Computed values

formula; case; theory; remark; shortest B–N bond length at the defect [angstrom]
aluminum nitride; vacancy–boron defect pair (VAl–BAl), charge state 0, C1 symmetry; PBEsol at r2SCAN's lattice; the ground state's spin is unsure; 1.576